DFT results

* rhombohedral Hf4ZrCN4 (R3m), uniaxial ε_[1-100] = +2.4%, ε⊥ = 0: GGA-PBE average distance from each atom to its closest neighbor 2.275 angstrom, min. Zr–1NN distance 2.315 angstrom, maximum distance from Zr to its first-shell neighbors 2.403 angstrom
* trigonal ordered Ga0.5Al0.5As (P3m1), P3m1 chemical order, 17% hetero-pairs: GGA-PBE V/N 23.7 Å³ per atom
* monoclinic ZrSi5N8 (Pm), (010) biaxial strain, ε = -1.5%: GFN1-xTB (tight binding) V/N 11.8 Å³ per atom
* trigonal ordered In0.875Ga0.125Te0.125Se0.875 (P3m1): HSE06@PBE theoretical bandgap 0.63 eV
* orthorhombic ordered AlTa0.5Nb0.5O4 (Pnc2): GGA-PBEsol (remark: doubtful) average electron effective mass 0.98 m₀
* monoclinic ordered Sc0.5In0.5N (C2/m): GGA-PBEsol V/N 11.9 Å³ per atom
* zinc-blende germanium carbide, (001) biaxial strain, ε = +2%: MACE-MPA-0 (machine-learned potential) V/N 12.6 Å³ per atom
* γ-CuTi-type ZrAg, (100) biaxial strain, ε = -0.5%: LDA electronic density of states near the Fermi level (within about 0.2 eV) 0.554 states/eV per atom, avg. Fermi velocity vF 5.024 10⁵ m/s, strain energy Es 0.428 meV atom⁻¹, mean in-plane stress σ∥ (positive = tensile) -0.739 GPa